Calculated properties

kawazulite (Bi2Te2Se), uniaxial [1-100] strain of -1.5% by DD-r²SCANH => calculated band gap Eg 0.70 eV [observed: unstrained Bi2Te2Se (R-3m): band gap = 0.29 eV (maximum of Bi2Te3-Bi2Se3 alloy series, near this composition)]
Mg3Zn3Se2Te4 in P3m1 by PBEsol => elastic stiffness c33 80.07 GPa, elastic stiffness c44 13.64 GPa, Hill-averaged Poisson ratio 0.333, polycrystalline P-wave velocity 3.890 km/s, vt (polycrystal) 1.946 km/s, Debye temperature (elastic) 213.3 K
ScCoBC in Pm, ordered, space group Pm, 33% unlike pairs by MACE-MPA-0 (machine-learned potential) => V/N 11.0 A^3/atom
Ta4Mo3 in I4/mmm, +2% strain along [100], no Poisson relaxation by PBEsol => near-Fermi-level density of states (DOS, window half-width ≈ 0.2 eV) 0.819 states/eV per atom, strain energy per atom 6.705 meV per atom, uniaxial tensile stress (negative in compression) 6.846 GPa